* RhCp adsorbed on Rh(111) precovered with 7.9 CO per nm², 1.01 nm² cell: rev-vdW-DF2 shortest Rh_ads–Rh_surf distance 2.53 angstrom, r(Rh–C) within the adsorbate 2.19 angstrom, longest C-C bond length in the adsorbate 1.44 angstrom